At the r²SCAN+rVV10 level, C13H11NO5S (P-1) shows a N 2p orbital occupancy per atom of 2.9, a band center ε_2p − E_VBM of occupied N states of -5.49 eV, a S 3p orbital occupancy per atom of 3.9 and a band center ε_3p − E_VBM of occupied S states of -2.20 eV.

According to r²SCAN+U, La2Cu2O5 (C2/m) has a La 5d orbital occupancy per atom of 1.2, a band center ε_5d − E_VBM of occupied La states of -2.70 eV, a La 4f orbital occupancy per atom of 0.2, a band center ε_4f − E_VBM of occupied La states of -1.62 eV, a Cu 3d orbital occupancy per atom of 9.2 and a band center ε_3d − E_VBM of occupied Cu states of -3.74 eV.

According to r²SCAN+rVV10, C11H10BrF3N2O3S (P-1) has a N 2p orbital occupancy per atom of 3.3, a band center ε_2p − E_VBM of occupied N states of -4.75 eV, a S 3p orbital occupancy per atom of 1.4, a band center ε_3p − E_VBM of occupied S states of -5.67 eV, a Br 4p orbital occupancy per atom of 4.8 and a band center ε_4p − E_VBM of occupied Br states of -1.59 eV.

At the r²SCAN level, Ba4BiIn (C2/c) shows a Bi 6s orbital occupancy per atom of 1.9, an E_F-referenced center of mass of the occupied Bi 6s partial DOS of -10.41 eV, a Bi 6p orbital occupancy per atom of 4.9 and an E_F-referenced center of mass of the occupied Bi 6p partial DOS of -1.98 eV.

At the r²SCAN+rVV10 level, Bi2Cs2S6Sn (C2/m) shows a Cs 5p orbital occupancy per atom of 6.0, a band center ε_5p − E_VBM of occupied Cs states of -8.38 eV, a Bi 6s orbital occupancy per atom of 2.0, a band center ε_6s − E_VBM of occupied Bi states of -9.66 eV, a Bi 6p orbital occupancy per atom of 2.2 and a Sn 5s orbital occupancy per atom of 1.2.

At the r²SCAN level, TaPdPtCu (I-4m2) shows a Ta 5d orbital occupancy per atom of 3.9, an E_F-referenced center of mass of the occupied Ta 5d partial DOS of -3.64 eV, a Pd 4d orbital occupancy per atom of 9.2, an E_F-referenced center of mass of the occupied Pd 4d partial DOS of -4.40 eV, a Pt 5d orbital occupancy per atom of 8.9 and an E_F-referenced center of mass of the occupied Pt 5d partial DOS of -4.59 eV.

According to r²SCAN, In2SSc2 (R-3m) has a S 3p orbital occupancy per atom of 4.7 and an E_F-referenced center of mass of the occupied S 3p partial DOS of -5.46 eV.

According to r²SCAN, AuPdPtZn (F-43m) has a Zn 3d orbital occupancy per atom of 10 and an E_F-referenced center of mass of the occupied Zn 3d partial DOS of -7.22 eV.

At the r²SCAN+rVV10 level, C20H36N2O4 (P-1) shows a C 2p orbital occupancy per atom of 3.0, a band center ε_2p − E_VBM of occupied C states of -3.82 eV, a H 1s orbital occupancy per atom of 0.7, a band center ε_1s − E_VBM of occupied H states of -4.16 eV, an O 2p orbital occupancy per atom of 4.7 and a band center ε_2p − E_VBM of occupied O states of -3.04 eV.

According to r²SCAN, Ge2LaSc (Pnma) has a La 5d orbital occupancy per atom of 2.2, an E_F-referenced center of mass of the occupied La 5d partial DOS of -2.26 eV, a La 4f orbital occupancy per atom of 0.2, an E_F-referenced center of mass of the occupied La 4f partial DOS of -1.55 eV, a Sc 3d orbital occupancy per atom of 1.8 and an E_F-referenced center of mass of the occupied Sc 3d partial DOS of -1.54 eV.

According to r²SCAN+rVV10, CuLa3Se6 (P21/m) has a La 5d orbital occupancy per atom of 1.8, a La 4f orbital occupancy per atom of 0.2, a band center ε_4f − E_VBM of occupied La states of -1.52 eV, a Cu 3d orbital occupancy per atom of 9.7, a band center ε_3d − E_VBM of occupied Cu states of -1.74 eV and a Se 4p orbital occupancy per atom of 4.6.

At the r²SCAN level, Ti3ZnZr (P-1) shows a Zr 4d orbital occupancy per atom of 3.3, an E_F-referenced center of mass of the occupied Zr 4d partial DOS of -1.25 eV, a Ti 3d orbital occupancy per atom of 3.0, an E_F-referenced center of mass of the occupied Ti 3d partial DOS of -1.09 eV, a Zn 3d orbital occupancy per atom of 9.9 and an E_F-referenced center of mass of the occupied Zn 3d partial DOS of -7.02 eV.

At the r²SCAN level, AuC2InSc4 (P-6m2) shows a Sc 3d orbital occupancy per atom of 1.7, an Au 5d orbital occupancy per atom of 9.7, an E_F-referenced center of mass of the occupied Au 5d partial DOS of -4.93 eV, an In 5s orbital occupancy per atom of 1.3, an E_F-referenced center of mass of the occupied In 5s partial DOS of -4.94 eV and an In 5p orbital occupancy per atom of 2.4.

According to r²SCAN+rVV10, C10H12Cl2O4 (P21/c) has a C 2p orbital occupancy per atom of 2.7, a band center ε_2p − E_VBM of occupied C states of -4.72 eV, a H 1s orbital occupancy per atom of 0.7, a band center ε_1s − E_VBM of occupied H states of -5.05 eV, an O 2p orbital occupancy per atom of 4.5 and a band center ε_2p − E_VBM of occupied O states of -3.36 eV.

According to r²SCAN+rVV10, TlGa2Cl8 (C2/m) has a Cl 3p orbital occupancy per atom of 5.3 and a band center ε_3p − E_VBM of occupied Cl states of -2.47 eV.

At the r²SCAN+U level, LaO7Ti3 (P21/m) shows a La 5d orbital occupancy per atom of 1.0, a band center ε_5d − E_VBM of occupied La states of -5.17 eV, a La 4f orbital occupancy per atom of 0.2, a band center ε_4f − E_VBM of occupied La states of -4.15 eV, a Ti 3d orbital occupancy per atom of 2.0 and a band center ε_3d − E_VBM of occupied Ti states of -5.22 eV.

According to r²SCAN, In7Mg4Sn (P-1) has an In 5s orbital occupancy per atom of 1.4, an E_F-referenced center of mass of the occupied In 5s partial DOS of -5.02 eV, an In 5p orbital occupancy per atom of 2.3, an E_F-referenced center of mass of the occupied In 5p partial DOS of -3.36 eV, a Sn 5s orbital occupancy per atom of 1.6 and an E_F-referenced center of mass of the occupied Sn 5s partial DOS of -6.66 eV.

At the r²SCAN level, Co2MoNb2Ta (Fmm2) shows a Co 3d orbital occupancy per atom of 7.8 and an E_F-referenced center of mass of the occupied Co 3d partial DOS of -2.26 eV.

According to r²SCAN+rVV10, C15H21BrO2 (P21) has a C 2p orbital occupancy per atom of 2.9, a band center ε_2p − E_VBM of occupied C states of -4.31 eV, a H 1s orbital occupancy per atom of 0.7, a band center ε_1s − E_VBM of occupied H states of -4.77 eV, an O 2p orbital occupancy per atom of 4.7 and a band center ε_2p − E_VBM of occupied O states of -3.58 eV.

At the r²SCAN level, FeN4SrTa2 (Cmcm) shows a Fe 3d orbital occupancy per atom of 6.5, an E_F-referenced center of mass of the occupied Fe 3d partial DOS of -3.05 eV, a Ta 5d orbital occupancy per atom of 3.0, an E_F-referenced center of mass of the occupied Ta 5d partial DOS of -4.79 eV, a N 2p orbital occupancy per atom of 4.3 and an E_F-referenced center of mass of the occupied N 2p partial DOS of -5.17 eV.

At the r²SCAN level, O3SbSm3 (C2/m) shows an O 2p orbital occupancy per atom of 4.9 and a band center ε_2p − E_VBM of occupied O states of -5.16 eV.

According to r²SCAN, NbSi2Ti2 (P4/mbm) has a Ti 3d orbital occupancy per atom of 3.0, an E_F-referenced center of mass of the occupied Ti 3d partial DOS of -1.80 eV, a Nb 4d orbital occupancy per atom of 4.4, an E_F-referenced center of mass of the occupied Nb 4d partial DOS of -1.85 eV, a Si 3p orbital occupancy per atom of 3.0 and an E_F-referenced center of mass of the occupied Si 3p partial DOS of -3.42 eV.

At the r²SCAN level, CSbSc3 (Cmmm) shows a Sc 3d orbital occupancy per atom of 1.9, an E_F-referenced center of mass of the occupied Sc 3d partial DOS of -2.42 eV, a C 2p orbital occupancy per atom of 3.5, an E_F-referenced center of mass of the occupied C 2p partial DOS of -2.92 eV, a Sb 5s orbital occupancy per atom of 1.6 and an E_F-referenced center of mass of the occupied Sb 5s partial DOS of -10.21 eV.

At the r²SCAN+rVV10 level, Br6ClNp (C2/m) shows a Np 6d orbital occupancy per atom of 2.4, a Np 5f orbital occupancy per atom of 3.9, a band center ε_5f − E_VBM of occupied Np states of -1.16 eV, a Br 4p orbital occupancy per atom of 5.1, a band center ε_4p − E_VBM of occupied Br states of -1.74 eV and a Cl 3p orbital occupancy per atom of 5.2.

At the r²SCAN+U level, K3Ag2CrF9 (P-3m1) shows a F 2p orbital occupancy per atom of 5.7 and an E_F-referenced center of mass of the occupied F 2p partial DOS of -4.45 eV.

According to r²SCAN, Cr3Cu2MnSe8 (R-3m) has a Se 4p orbital occupancy per atom of 4.6 and an E_F-referenced center of mass of the occupied Se 4p partial DOS of -3.19 eV.

According to r²SCAN, Ge7La3Mn2 (Cmmm) has a Ge 4s orbital occupancy per atom of 1.5, an E_F-referenced center of mass of the occupied Ge 4s partial DOS of -8.44 eV, a Ge 4p orbital occupancy per atom of 2.7 and an E_F-referenced center of mass of the occupied Ge 4p partial DOS of -2.76 eV.

According to r²SCAN, Ge2Pt2Y (C2/m) has an Y 4d orbital occupancy per atom of 2.0, an E_F-referenced center of mass of the occupied Y 4d partial DOS of -3.02 eV, a Pt 5d orbital occupancy per atom of 9.0, an E_F-referenced center of mass of the occupied Pt 5d partial DOS of -4.09 eV, a Ge 4s orbital occupancy per atom of 1.4 and an E_F-referenced center of mass of the occupied Ge 4s partial DOS of -9.54 eV.

According to r²SCAN, CdLa2O6Rh (P21/c) has a Rh 4d orbital occupancy per atom of 6.9, a band center ε_4d − E_VBM of occupied Rh states of -3.31 eV, an O 2p orbital occupancy per atom of 4.9 and a band center ε_2p − E_VBM of occupied O states of -3.12 eV.

According to r²SCAN, Bi4Ge3O12 (I-43d) has a Bi 6s orbital occupancy per atom of 1.7, a band center ε_6s − E_VBM of occupied Bi states of -7.78 eV, a Bi 6p orbital occupancy per atom of 1.3, a band center ε_6p − E_VBM of occupied Bi states of -3.47 eV, a Ge 4s orbital occupancy per atom of 0.5 and a band center ε_4s − E_VBM of occupied Ge states of -6.97 eV.

At the r²SCAN level, B4CaCo (Pbam) shows a Co 3d orbital occupancy per atom of 7.7, an E_F-referenced center of mass of the occupied Co 3d partial DOS of -2.31 eV, a B 2p orbital occupancy per atom of 2.6 and an E_F-referenced center of mass of the occupied B 2p partial DOS of -4.16 eV.

At the r²SCAN+U+rVV10 level, vacancy-ordered double perovskite cesium hexachlorotungstate(IV) shows a Cs 5p orbital occupancy per atom of 6.0, a band center ε_5p − E_VBM of occupied Cs states of -6.76 eV, a W 5d orbital occupancy per atom of 4.2, a Cl 3p orbital occupancy per atom of 5.5 and a band center ε_3p − E_VBM of occupied Cl states of -2.44 eV.